A two-dimensional structure of molybdenum oxide (MoO2) was studied in DFT (PBEsol), where its average distance from each atom to its closest neighbor equals 2.020 Å, its z_max − z_min of the atomic positions equals 2.432 Å, its unit-cell parameter a equals 2.795 Å and its ⟨d⟩ from the Mo site to its 6 NNs equals 2.020 Å.
Within DFT (PBE), lanthanum platinum aluminum germanide (La2PtAlGe2) in Imm2 (keeping the La2PtAlSi2 lattice) is found to have an average distance from each atom to its closest neighbor of 2.713 Å and a ⟨d⟩ from the Ge site to its 3 NNs of 2.478 Å.
Within r2SCAN meta-GGA, TiO2(B) in C2/m (uniaxial strain ∥ [010]: -3%, transverse dimensions constant) is found to have an average distance from each atom to its closest neighbor of 1.836 Å, a d_min(Ti–first shell) of 1.763 Å and a longest Ti bond length in the first coordination shell of 2.154 Å.
Within r2SCAN meta-GGA, vanadium tungsten chromium nitride (VWCrN3) in P3m1 (keeping the TaWCrN3 lattice) is found to have an average distance from each atom to its closest neighbor of 2.117 Å and a ⟨d⟩ from the V site to its 6 NNs of 2.134 Å.